Computed values

We ran HSE06 on a 2D form of BN and found that its electron affinity is 1.00 eV.